Task: estimate the DFT (r2SCAN) result for Ag2ZnGeSe4 (I-4).
Answer: computed E_g 0.66 eV

Q: What does hybrid DFT (HSE06) give for LaMg5Sb9Se9S11 (P1)?
A: The computed E_g is 2.06 eV.